With r²SCAN, we obtain for tetragonal LiMgSbO4 (P4122, tetragonal) a modulus of elasticity in shear of 58 GPa and a Young modulus of 149 GPa.
Calculations on orthorhombic Pa2ZrN3 (Immm, orthorhombic) with r²SCAN yield a modulus of elasticity in shear of 101 GPa and a Young modulus of 258 GPa.